Computed values

compound; method; remark; result
HCl(ads) + O(ads) → OH(ads) + Cl(ads) on Si-terminated NbSi2(10-12); harmonic transition-state theory on r2SCAN+rVV10//rev-vdW-DF2; "the same calculation in rev-vdW-DF2 missed its lab check on barriers; the surface itself rearranges"; "log10 of the forward reaction rate per site in s⁻¹ at unit coverages and 200 °C 10.6; log10 of the forward reaction rate per site in s⁻¹ at unit coverages and 300 °C 10.7; log10 of the forward reaction rate per site in s⁻¹ at unit coverages and 400 °C 10.8; log10 of the reverse rate constant in s⁻¹ at 300 °C, per site at unit coverages 2.4"
the reaction Ta((CH3)3CN)(N(CH3)2)2* → Ta((CH3)3CN)(N(CH3)2)* + N(CH3)2* on Si-terminated TaSi2(10-12); harmonic transition-state theory on rev-vdW-DF2; "this method missed its lab check on barriers; the barrier may be too low, as DFT didn't follow the whole path"; "log10(k_f/s⁻¹) at 200 °C 12.3; log10(k_f/s⁻¹) at 300 °C 12.3; log10(k_f/s⁻¹) at 400 °C 12.4; log10 of the reverse rate constant in s⁻¹ at 300 °C, per site at unit coverages 6.2"